At the PBE level, O2 Sc2 Te1 (space group I4/mmm) shows a shear modulus (VRH average) of 41.72 GPa, a modulus of elasticity (Hill average) of 108.3 GPa, a second-order elastic constant C11 of 208.4 GPa, a second-order elastic constant C12 of 56.74 GPa, a second-order elastic constant C13 of 38.14 GPa and a second-order elastic constant C33 of 141.3 GPa. According to SevenNet-0 (machine-learned potential), H1 Li1 Te1 (space group Pmc21) has a shear modulus (VRH average) of 8.86 GPa, a modulus of elasticity (Hill average) of 22.95 GPa, a Poisson's ratio (Hill) of 0.294, a longitudinal wave speed c_L in a polycrystal of 2.973 km s⁻¹, a transverse wave speed c_T in a polycrystalline solid of 1.605 km s⁻¹ and a Debye temperature (elastic) of 190.9 K. According to MACE-MPA-0 (machine-learned potential), In4PAs3 (space group I-42m) has a shear modulus (VRH average) of 22.97 GPa, a modulus of elasticity (Hill average) of 60.80 GPa, a second-order elastic constant C11 of 75.27 GPa, a second-order elastic constant C12 of 48.72 GPa, a second-order elastic constant C13 of 48.66 GPa and a second-order elastic constant C33 of 74.75 GPa. At the MACE-MPA-0 (machine-learned potential) level, Al8 Cu2 Pt1 Rh1 (space group C222) shows a shear modulus (VRH average) of 49.11 GPa and a modulus of elasticity (Hill average) of 131.9 GPa. At the PBE level, Al1 In2 P3 (space group P3m1) (on the lattice of In2AlAs3) shows a shear modulus (VRH average) of 32.07 GPa, a modulus of elasticity (Hill average) of 74.77 GPa, a second-order elastic constant C11 of 83.55 GPa, a second-order elastic constant C12 of 16.72 GPa and a second-order elastic constant C13 of 10.82 GPa. At the GFN1-xTB (tight binding) level, InN (space group P63/mmc) shows a shear modulus (VRH average) of 26.21 GPa, a modulus of elasticity (Hill average) of 72.53 GPa, a relative energy vs. the wurtzite polymorph of 362.6 meV per atom and a Poisson's ratio (Hill) of 0.384. According to PBEsol, I2 Sr1 (space group Fm-3m) has a shear modulus (VRH average) of 8.13 GPa, a modulus of elasticity (Hill average) of 22.00 GPa, a second-order elastic constant C11 of 53.14 GPa, a second-order elastic constant C12 of 10.78 GPa and a second-order elastic constant C44 of 3.73 GPa. At the PBEsol level, Mn1 Zn1 (space group Pm-3m) (remark: doubtful) shows a shear modulus (VRH average) of 52.67 GPa, a modulus of elasticity (Hill average) of 140.7 GPa, a second-order elastic constant C11 of 158.3 GPa and a Poisson's ratio (Hill) of 0.336. At the PET-OMAD-S (machine-learned potential) level, Ag1 Al1 Nb1 Ru1 (space group F-43m) shows a shear modulus (VRH average) of 16.35 GPa, a modulus of elasticity (Hill average) of 47.56 GPa, a second-order elastic constant C11 of 179.4 GPa, a second-order elastic constant C12 of 173.7 GPa, a second-order elastic constant C44 of 41.81 GPa and a Poisson's ratio (Hill) of 0.455. At the MACE-MPA-0 (machine-learned potential) level, ScBiAl2O6 (space group R3) shows a shear modulus (VRH average) of 86.04 GPa, a modulus of elasticity (Hill average) of 216.3 GPa, a second-order elastic constant C11 of 320.6 GPa, a second-order elastic constant C12 of 135.1 GPa, a second-order elastic constant C13 of 66.20 GPa and a second-order elastic constant C33 of 211.4 GPa. At the PBEsol level, Pb1 S2 Zn1 (space group R-3m) shows a shear modulus (VRH average) of 21.43 GPa, a modulus of elasticity (Hill average) of 58.66 GPa, a second-order elastic constant C11 of 94.18 GPa, a second-order elastic constant C12 of 65.94 GPa, a second-order elastic constant C13 of 57.86 GPa and a second-order elastic constant C33 of 121.1 GPa. According to PBEsol, Ga1 Lu3 N4 (space group Pm-3m) has a shear modulus (VRH average) of 138.2 GPa, a modulus of elasticity (Hill average) of 333.7 GPa, a second-order elastic constant C11 of 383.5 GPa, a second-order elastic constant C12 of 93.44 GPa and a second-order elastic constant C44 of 133.8 GPa. At the PET-OMat-S (machine-learned potential) level, FePd9 (space group P-6m2) shows a shear modulus (VRH average) of 40.40 GPa, a modulus of elasticity (Hill average) of 111.7 GPa, a second-order elastic constant C11 of 217.5 GPa, a second-order elastic constant C12 of 140.6 GPa, a second-order elastic constant C13 of 111.0 GPa and a second-order elastic constant C33 of 256.5 GPa. According to PET-OMAD-S (machine-learned potential), Al1 Ga1 Sb2 (space group C2/m) has a shear modulus (VRH average) of 24.24 GPa, a modulus of elasticity (Hill average) of 63.72 GPa, a Poisson's ratio (Hill) of 0.314, a longitudinal wave speed c_L in a polycrystal of 3.789 km s⁻¹, a transverse wave speed c_T in a polycrystalline solid of 1.973 km s⁻¹ and a Debye temperature (elastic) of 232.2 K. According to PET-MAD-S 1.6 (machine-learned potential), B1 Ga2 N3 (space group R3) has a shear modulus (VRH average) of 138.2 GPa, a modulus of elasticity (Hill average) of 347.3 GPa, a second-order elastic constant C11 of 421.7 GPa, a second-order elastic constant C12 of 156.2 GPa, a second-order elastic constant C13 of 108.1 GPa and a second-order elastic constant C33 of 555.5 GPa. At the PET-MAD-S 1.6 (machine-learned potential) level, TaVSe5 (space group Pm) shows a shear modulus (VRH average) of 16.42 GPa and a modulus of elasticity (Hill average) of 37.35 GPa. According to MACE-MPA-0 (machine-learned potential), TlGaSeTe (space group C2) has a shear modulus (VRH average) of 8.26 GPa, a modulus of elasticity (Hill average) of 20.59 GPa, a Poisson's ratio (Hill) of 0.247, a longitudinal wave speed c_L in a polycrystal of 1.988 km s⁻¹, a transverse wave speed c_T in a polycrystalline solid of 1.153 km s⁻¹ and a Debye temperature (elastic) of 119.8 K. According to PET-OMat-S (machine-learned potential), Cd1 O2 Sn1 (space group P4/mmm) has a shear modulus (VRH average) of 36.04 GPa, a modulus of elasticity (Hill average) of 97.49 GPa, a second-order elastic constant C11 of 153.9 GPa, a second-order elastic constant C12 of 88.90 GPa, a second-order elastic constant C13 of 85.13 GPa and a second-order elastic constant C33 of 166.3 GPa. At the MACE-MPA-0 (machine-learned potential) level, CrTiHfN3 (space group P3m1) shows a shear modulus (VRH average) of 115.8 GPa, a modulus of elasticity (Hill average) of 300.1 GPa, a second-order elastic constant C11 of 396.8 GPa, a second-order elastic constant C12 of 167.8 GPa, a second-order elastic constant C13 of 166.2 GPa and a second-order elastic constant C33 of 414.9 GPa. At the EAM (force field) level, Ta (space group Im-3m) shows a shear modulus (VRH average) of 68.18 GPa, a modulus of elasticity (Hill average) of 182.9 GPa, a second-order elastic constant C11 of 261.0 GPa, a second-order elastic constant C12 of 158.1 GPa, a second-order elastic constant C44 of 82.34 GPa and a Poisson's ratio (Hill) of 0.342. Experimentally, it has a shear modulus of 70 GPa, a Young's modulus of 188 GPa (bcc), a C11 of 264 GPa (bcc, single crystal), a C12 of 160 GPa (bcc, single crystal), a C44 of 82.47 GPa (bcc, single crystal, 298 K, adiabatic) and a Poisson's ratio of 0.3386 (298 K, quasi-isotropic). At the PET-MAD-S 1.6 (machine-learned potential) level, Ge2 Pd1 Pt3 Si2 (space group Pm) shows a shear modulus (VRH average) of 56.85 GPa, a modulus of elasticity (Hill average) of 151.2 GPa, a Poisson's ratio (Hill) of 0.329, a longitudinal wave speed c_L in a polycrystal of 4.353 km s⁻¹, a transverse wave speed c_T in a polycrystalline solid of 2.196 km s⁻¹ and a Debye temperature (elastic) of 292.6 K. At the PET-MAD-S 1.6 (machine-learned potential) level, In6P5As (space group P3m1) shows a shear modulus (VRH average) of 28.71 GPa, a modulus of elasticity (Hill average) of 74.81 GPa, a second-order elastic constant C11 of 108.0 GPa, a second-order elastic constant C12 of 44.19 GPa, a second-order elastic constant C13 of 36.98 GPa and a second-order elastic constant C33 of 117.1 GPa. According to LDA, anti-Ruddlesden-Popper Ba4Bi2O has a shear modulus (VRH average) of 22.08 GPa, a modulus of elasticity (Hill average) of 56.47 GPa, a second-order elastic constant C11 of 83.90 GPa, a second-order elastic constant C12 of 24.99 GPa and a second-order elastic constant C13 of 23.94 GPa. According to SevenNet-0 (machine-learned potential), ThNi2 (space group Fd-3m) (on the lattice of ThIr2) has a shear modulus (VRH average) of 4.31 GPa, a modulus of elasticity (Hill average) of 12.59 GPa, a second-order elastic constant C11 of 64.07 GPa, a second-order elastic constant C12 of 49.96 GPa, a second-order elastic constant C44 of 3.06 GPa and a Poisson's ratio (Hill) of 0.462. According to PBEsol, Cd3ZnTe4 (space group P-43m) has a shear modulus (VRH average) of 15.91 GPa, a modulus of elasticity (Hill average) of 42.62 GPa, a second-order elastic constant C11 of 57.41 GPa, a second-order elastic constant C12 of 37.65 GPa and a second-order elastic constant C44 of 21.90 GPa. According to PET-MAD-S 1.6 (machine-learned potential), As1 In2 P1 (space group I-42d) has a shear modulus (VRH average) of 26.90 GPa, a modulus of elasticity (Hill average) of 70.24 GPa, a second-order elastic constant C11 of 82.93 GPa, a second-order elastic constant C12 of 49.29 GPa, a second-order elastic constant C13 of 48.89 GPa and a second-order elastic constant C33 of 82.56 GPa. At the SevenNet-l3i5 (machine-learned potential) level, Co4 Hf1 Mo1 (space group F-43m) shows a shear modulus (VRH average) of 74.00 GPa, a modulus of elasticity (Hill average) of 200.6 GPa, a second-order elastic constant C11 of 309.4 GPa, a second-order elastic constant C12 of 192.3 GPa, a second-order elastic constant C44 of 86.58 GPa and a Poisson's ratio (Hill) of 0.355. At the PET-OMat-S (machine-learned potential) level, Ga2AlAs3 (space group R3) shows a shear modulus (VRH average) of 38.81 GPa, a modulus of elasticity (Hill average) of 96.23 GPa, a second-order elastic constant C11 of 117.8 GPa, a second-order elastic constant C12 of 40.98 GPa, a second-order elastic constant C13 of 25.24 GPa and a second-order elastic constant C33 of 136.1 GPa. According to PBE, Ga1 In2 Sb3 (space group P3m1) has a shear modulus (VRH average) of 20.32 GPa, a modulus of elasticity (Hill average) of 51.83 GPa, a second-order elastic constant C11 of 68.21 GPa, a second-order elastic constant C12 of 25.30 GPa, a second-order elastic constant C13 of 21.41 GPa and a second-order elastic constant C33 of 73.64 GPa. According to PET-MAD-S 1.6+D3(BJ) (machine-learned potential), Al1 As1 In1 P1 (space group P3m1) has a shear modulus (VRH average) of 33.14 GPa, a modulus of elasticity (Hill average) of 85.60 GPa, a second-order elastic constant C11 of 114.6 GPa, a second-order elastic constant C12 of 51.09 GPa, a second-order elastic constant C13 of 35.09 GPa and a second-order elastic constant C33 of 144.1 GPa. At the PET-OMat-S (machine-learned potential) level, C3 In4 N1 (space group Pm-3m) shows a shear modulus (VRH average) of 74.93 GPa, a modulus of elasticity (Hill average) of 190.0 GPa, a second-order elastic constant C11 of 231.4 GPa, a second-order elastic constant C12 of 88.92 GPa and a second-order elastic constant C44 of 77.47 GPa. At the PET-OMAD-S (machine-learned potential) level, C1 N1 V1 W1 (space group R3m) shows a shear modulus (VRH average) of 146.2 GPa, a modulus of elasticity (Hill average) of 379.1 GPa, a second-order elastic constant C11 of 491.1 GPa, a second-order elastic constant C12 of 225.9 GPa, a second-order elastic constant C13 of 213.9 GPa and a second-order elastic constant C33 of 503.1 GPa.